Calculated properties

1. bare tetragonal SrTiO3(001), TiO2-ended, ordered monolayer of the amine C6H7N (R-NH2 → RNH2*, R = phenyl), 2.2 molecules per square nanometre, with 2 in the computational cell: BEEF-vdW on rev-vdW-DF2 geometries (remark: this kind of calculation missed its lab check; such changes were mostly too negative) change in work function on coating (the step in the vacuum level, with no band bending) -1.27 eV
2. O vacancy with added 2 F near the interface of HfO2/SiO2 on Si(001) (model 2), 0.0 Å deep in Si, interface 1, top SiO2/Si(001) interface: r2SCAN (remark: one site in one model; not checked against measurements) binding energy (positive if bound) relative to 2 free F atoms (charge 0 before and after) 9.93 eV, binding energy (positive if bound) relative to 2 free F atoms (Fermi level at the VBM of Si) 9.93 eV, binding energy (positive if bound) relative to 2 free F atoms (Fermi level at mid-gap of Si) 9.93 eV, binding energy (positive if bound) relative to 2 free F atoms (Fermi level at the CBM of Si) 9.93 eV
3. wurtzite AlN (P63mc), Ru on Al's site, charge +2, spin 1/2, about Cs symmetry, nucleus: Al with 4 N at 1.85 to 2.01 Å, 3.03 Å from the atom with the most spin: DD-PBE0 on HSE06 geometries quadrupole coupling eQVzz/h of ²⁷Al 13.0 MHz, net spin on the atom (in its Voronoi cell) 0.012 electrons
4. alpha-quartz germanium(IV) oxide, defect pair of a H interstitial defect and an Al substitutional on Ge, charge +1, spin 1/2, about C1 symmetry, nucleus: Ge with 4 O at 1.72 to 1.83 Å, 1.83 Å from the atom with the most spin: DD-PBE0 on HSE06 geometries (remark: HSE06, which gave the structure, may spread the hole too far) quadrupole coupling eQVzz/h of ⁷³Ge -55.5 MHz, net spin on the atom (in its Voronoi cell) -0.009 electrons
5. CH3CH2OH adsorbed on the (110) face of molybdenum with an existing adlayer of 2.3 EtCp/nm², 1.75 nm² of surface per periodic cell: rev-vdW-DF2 longest C-H bond length within the adsorbate 1.11 Å, C-C bond length within the adsorbate 1.52 Å, C-O bond length within the adsorbate 1.43 Å, O-H bond length within the adsorbate 0.99 Å
6. indium gallium zinc oxide, O primary knock-on atom (PKA), layered, Ga/Zn-ordered structure, axes b < a < c, bonded to 2 Ga and 2 Zn, 182-atom cell at 0 K, kicked about 3° off [-100], 58° from pointing at a bonded neighbour, on a line that passes 0.5 Å from the Ga atom 3.9 Å ahead, one trajectory after a recoil of 24.8 eV: r2SCAN molecular dynamics number of vacant Ga sites left 0.00, number of vacant In sites left 0.00, number of vacant O sites left 1, number of vacant Zn sites left 0.00, number of atoms left out of place (interstitial, shifted or on another element's site) 1, number of atoms that took a like atom's site 0.00
7. SiGe (F-43m) with Be on 6.25% of the Ge sites (1.5×10²¹ cm⁻³), ordered alloy, periodic array of neutral dopants, at the undoped r2SCAN lattice, no spin-orbit coupling: TASK on r2SCAN geometries (remark: not checked against measurements; the Fermi level is uncertain) Fermi level below the valence band edge 0.772 eV, Fermi level below the conduction band edge 1.716 eV
8. TS of the protolysis MoO2I2(g) + H2O2(g) → MoO2(OOH)I(g) + HI(g), singlet PES: ωB97X-D3(BJ) H-I distance (forming bond) 1.82 Å, H-I Mayer bond order (forming bond) 0.60
9. sinoite (disilicon dinitride oxide), Co_i diffusion, path: the lowest for long-range travel along one line, charge +1: r2SCAN (remark: not checked against measurements) migration barrier 0.30 eV
10. amorphous In-Zn oxide (In:Zn = 1:1), O atom (bonded to 3 In and 1 Zn; to 2 In and 2 Zn without the defect; 3.58 Å from the defect) at an O vacancy with one H 4.2 Å away (charge +1; as H on metal; the missing O was bonded to 3 In and 1 Zn; the metals nearest to the vacant site are In at 2.0 Å, In at 2.3 Å, In at 2.5 Å, Zn at 2.6 Å and Zn at 2.6 Å): LAK on r2SCAN geometries (remark: such values missed their lab check; a learned potential made the glass) quadrupole coupling C_Q of ¹⁷O -1.17 MHz
11. non-crystalline ZrO2 layer over a non-crystalline SiO2 underlayer, O atom (bonded to 1 Si at 1.63 Å and 2 Zr at 2.17 to 2.33 Å; 4.8 Å from the defect's centre; 0.1 Å into the amorphous ZrO2 from the interface) at an O vacancy (charge +2; 2.8 Å into the amorphous ZrO2 from the interface) in a stack: PBEsol ΔSCF on HSE06 geometries (remark: atoms' shifts narrowly missed their lab check; one small model of the interface; includes a wider rearrangement of the stack; atoms move off their sites) core-level O 1s binding-energy shift (relative to the same atom without the defect) 0.99 eV, initial-state part of the O 1s shift (relative to the same atom without the defect) 1.04 eV, final-state (screening) part of the O 1s shift (relative to the same atom without the defect) -0.05 eV
12. homogeneous gas-phase protolytic reaction between SnCl2 and HBr producing SnBrCl and HCl: transition-state theory with Eckart tunneling on ωB97M-V//ωB97X-D3(BJ) (remark: this method missed its lab check on rates; overstated, as the saddle lies below the reactants) log10 of the rate constant in cm³ molecule⁻¹ s⁻¹ (100 °C, high-pressure limit) -12.1, log10 of the rate constant in cm³ molecule⁻¹ s⁻¹ (200 °C, high-pressure limit) -12.3, log10 of the rate constant in cm³ molecule⁻¹ s⁻¹ (300 °C, high-pressure limit) -12.4, log10 of the rate constant in cm³ molecule⁻¹ s⁻¹ (400 °C, high-pressure limit) -12.4
13. monoclinic zirconium(IV) oxide, defect pair of a N substitutional on O and a Ga substitutional on Zr, charge +2, on the O site with 3 Zr at 2.05 to 2.16 Å, atom: N with 2 O at 1.42 to 1.46 Å, 1 Ga at 1.91 Å and 1 Zr at 2.43 Å, part of the defect: r2SCAN ΔSCF (remark: such values missed their lab check) core-level N 1s binding-energy shift (relative to N on O's site at charge -1) 6.11 eV, initial-state part of the N 1s shift (relative to N on O's site at charge -1) 5.47 eV, final-state (screening) part of the N 1s shift (relative to N on O's site at charge -1) 0.64 eV
14. Ga2O3 in the amorphous phase, O atom (bonded to 3 Ga; 3.89 Å from the defect) at an O vacancy holding one H (charge +1; as H on metal; the missing O was bonded to 3 Ga; nearest metals Ga at 2.0 Å, Ga at 2.0 Å, Ga at 2.2 Å, Ga at 3.1 Å and Ga at 3.3 Å): LAK on r2SCAN geometries (remark: such values missed their lab check; a learned potential made the glass) quadrupole coupling C_Q of ¹⁷O 6.12 MHz
15. 2×1-reconstructed (100) face of silicon with one hydrogen atom chemisorbed on every dimer atom, band of the bend of CH bonded to two C (the lower in wavenumber of 2 such; 2 modes per cell) at the reacting site after the step Si-H* + Ir(acac)3 → Si-Ir(acac)2* + Hacac, cell covering 1.2 square nanometres: r2SCAN+rVV10 (remark: the product may have lower forms) harmonic wavenumber (intensity-weighted mean) 790 cm-1
16. ordered Hf0.5Zr0.5O2 (Pc), defect pair of a H interstitial defect and a F substitutional on O, O site, CN = 1 Hf + 2 Zr, ⟨d⟩ = 2.11 Å, M = 1 μB (q = +1) and 0 μB (q = 0), metastable geometry for q = 0: r2SCAN (remark: one charge is never the lowest (negative U); from an extrapolated curve; such values missed their lab check) relaxation energy (charge 0, from the geometry of charge +1) 1.10 eV, Huang Rhys factor (charge 0, from the geometry of charge +1) 38
17. GaMe3 adsorbed on a free monolayer of MoSe2, coverage 0.66 per nm², intact: r2SCAN+rVV10 shortest bond from adsorbate Ga to surface Se 3.10 Å
18. bare α-quartz SiO2(0001), closed by siloxane bridges, etch step (*O)4Si + H2O(g) → (*O)3Si(OH) + *OH (H2O breaking the Si-O back bond), 1.44 nm² cell: HSE06-D3(BJ)//r2SCAN+rVV10 (remark: not checked against measurements) reaction energy (from the separated reactants to the product, at the best site found) -0.63 eV
19. transition state of the gas-phase protolysis Ir(acac)(CO)2 + HBr → IrBr(CO)2 + Hacac, singlet path; Hacac: acetylacetone (enol), acac: acetylacetonate: ωB97X-D3(BJ) H-O distance (forming bond) 1.11 Å, H-O Mayer bond order (forming bond) 0.55
20. gaseous SnMe3Ph, name: trimethyl(phenyl)tin: G0W0@ωB97X-D3(BJ)//ωB97X-D3(BJ) (remark: not checked against measurements) binding energy of occupied level 14 (counted from the highest, with levels of like energy grouped) 19.3 eV, binding energy of occupied level 15 (counted from the highest, with levels of like energy grouped) 21.8 eV, binding energy of occupied level 16 (counted from the highest, with levels of like energy grouped) 22.3 eV, binding energy of occupied level 17 (counted from the highest, with levels of like energy grouped) 23.3 eV, binding energy of occupied level 18 (counted from the highest, with levels of like energy grouped) 26.1 eV
21. indium gallium oxide (amorphous, 1 In per 2 Ga), In atom (bonded to 6 O at 2.05 to 2.40 Å), defect-free, melt-quenched sample 8: r2SCAN (remark: such values missed their lab check, which had only other elements; a learned potential made the glass) quadrupole coupling C_Q of ¹¹⁵In -295 MHz, field-gradient asymmetry η 0.73
22. monoclinic hafnium(IV) oxide, defect pair of a La substitutional on Hf and a C substitutional on O, O site with Hf coordination number 4 and average bond distance 2.20 Å, supercell moment 0 μB for charge -1, 1 μB for charge -2, metastable atomic arrangement for charge -2: HSE06 (remark: a lower electronic state was found; such energies were too low in their lab check) vertical photoionization energy (electron release from charge -2) 3.83 eV
23. cobalt metal (P6_3/mmc), S interstitial defect, ferromagnetic phase, S at its ground-state site, 7 Co in its first shell, S2 gas as the sulfur source: RPBE (remark: not checked against measurements) solution energy (without zero-point energy) 2.00 eV, solution energy (with zero-point energy) 2.05 eV
24. amorphous indium silicon zinc oxide (In:Si:Zn = 3:1:2 in atomic ratio) with interstitial hydrogen, mean across sites: HSE06 (relaxed in HSE06) (remark: a learned potential made the glass; not checked against measurements; in r2SCAN it would probably ionise first at some sites) lowest single-hop barrier (charge -1, H moves among the metals) 0.85 eV
25. CH3CCH2 on a NiSi(010) surface terminated by both Ni and Si atoms (indexed with b < a < c): rev-vdW-DF2 net Bader charge on the adsorbate -1.40 e, work function change on adsorption (one adsorbate per 1.16 nm²) -0.31 eV, highest harmonic wavenumber of the adsorbate 2990 cm-1
26. gas-phase formation of MoH(O)2F and SiF(CH3)3 from MoO2F2 and SiH(CH3)3 via ligand exchange: ωB97M-V//ωB97X-D3(BJ) (remark: not checked against measurements) activation enthalpy at 298 K (from separated reactants, singlet path) 40.8 kJ/mol
27. corundum (aluminum(III) oxide), defect pair of a Zn substitutional on Al and a C substitutional on O, charge 0, spin 1/2, about C1 symmetry, nucleus: Al with 5 O at 1.80 to 2.03 Å and 1 C at 2.00 Å, 2.0 Å from the atom with the most spin: r2SCAN on HSE06 geometries (remark: this charge is never the stable one; the sign means little, as η is near 1) quadrupole coupling eQVzz/h of ²⁷Al 6.26 MHz
28. zinc-blende GaAs (F-43m), Pd on Ga's site, net spin 2 μB at charge -1 and 1 μB at charge -2: DD-r2SCAN (remark: the spin is unsure; such barriers missed their lab check, and real ones can be far lower) Marcus capture barrier (electron capture at charge -1) 0.01 eV, Marcus capture barrier (hole capture at charge -2) 1.67 eV
29. an SnS-type monolayer of GeSe, at +4% strain along the zigzag axis with the other axis held, in a form that is relaxed from a start with the two planes slid opposite ways, and the metals close together between the chalcogens, on the polar form's lattice: PBEsol (remark: not checked against measurements; the gap closes, so it's sensitive to the k-mesh) energy relative to the polar form 212.24 meV per 4-atom cell
30. InMe3 adsorbed on GaN(0001), with three F for every four top Ga atoms, coverage 0.95 per nm², reacted: split into InC2H6 (on F and Ga) and CH3 (on Ga), 1 In-C bond opened: r2SCAN+rVV10 (remark: not checked against measurements; the slab has an unscreened polarization field) reactive adsorption energy from the gas (negative if exothermic) -3.82 eV
31. amorphous mixed oxide of indium, gallium and zinc in the atomic proportions 1:2:1, Ga atom (bonded to 5 O; 3.93 Å from the defect) at an O vacancy (charge +2; the missing O was bonded to 2 In, 1 Ga and 1 Zn; nearest metals Ga at 2.1 Å, In at 2.3 Å, Zn at 2.6 Å, In at 3.1 Å and Zn at 3.3 Å): r2SCAN (remark: not checked against measurements; a learned potential made the glass; without the cell's charged background, about 0.2 eV higher per unit of positive charge; with the core hole its sign may differ) initial-state Ga 1s binding-energy shift (relative to its element's mean in the defect-free film) -0.32 eV, initial-state Ga 1s binding-energy shift (relative to the same atom without the defect) -0.20 eV
32. H-Ge(111) surface with each top Ge atom singly terminated, etch step (*Ge)3GeH + Br(g) → (*Ge)3Ge• + HBr(g) (Br• taking H), computational cell spanning 1.25 nm² in the surface plane: HSE06-D3(BJ)//r2SCAN+rVV10 with a ωB97M-V cluster correction (remark: not checked against measurements; without the halogen atom's spin-orbit coupling) reaction energy (from the separated reactants to the separated products) -0.69 eV, reaction energy (from the separated reactants to the adsorbed products, before desorption) -0.84 eV